{"formula": "Ti4ZnSnC2", "sg": "P-6m2", "xc": "r2SCAN", "electrons per atom (filled shells, Sn 5p)": 2.9, "electrons per atom (filled shells, C 2p)": 3.4, "band centre from the Fermi level (filled shells, C 2p) [eV]": -3.50}
{"formula": "MnCO₃ (manganous carbonate)", "sg": "Pnma", "xc": "r2SCAN+U", "bulk modulus [GPa]": 104, "experiment": "MnCO3 (R-3c): bulk modulus 107 GPa"}
{"formula": "NaLiGe2Cl6", "sg": "R3", "xc": "HSE06", "calculated band gap [eV]": 4.60}
{"formula": "Rb₂MgPu₂S₆", "sg": "C2/m", "xc": "r2SCAN+rVV10", "sizes of spin moments (with spin-orbit coupling, Pu) [μB]": 3.81, "net spin moment (with spin-orbit coupling) [μB per formula unit]": 7.72}
{"formula": "Zr₂Ir₃Al₉", "sg": "Cmcm", "xc": "r2SCAN", "volume [Å³/atom]": 15.8}
{"formula": "InAlO₃", "sg": "Pnma", "xc": "r2SCAN", "elastic constant (C11) [GPa]": 431, "elastic constant (C12) [GPa]": 141, "elastic constant (C13) [GPa]": 139, "elastic constant (C22) [GPa]": 305, "elastic constant (C23) [GPa]": 147, "elastic constant (C33) [GPa]": 413}
{"formula": "Cs₂K₃PuO₆", "sg": "C2/m", "xc": "HSE06", "calculated band gap [eV]": 3.45}
{"formula": "Ti₈MnAl₂", "sg": "Immm", "xc": "r2SCAN", "formation energy [eV/atom]": -0.18}